formula  symmetry  theory  formation energy per atom [eV atom⁻¹]
triclinic K₅NaC₆O₁₈  P1  PBEsol  -1.50
monoclinic Rb₃Hg₃Cl₅  P2/m  r2SCAN+rVV10  -1.38
WMoS4  P-6m2  HSE06+D3  -0.94
monoclinic Li₄TiGeO₆  C2/c  r2SCAN  -2.48
orthorhombic K₂NiP  Cmcm  r2SCAN  -0.34
tetragonal Na₂AlSi  P4/nmm  r2SCAN  -0.08
cubic Li₅Mg₇Au₄  P-43m  r2SCAN  -0.48
tetragonal Ta₃Be₂  P4/mbm  PBE  -0.18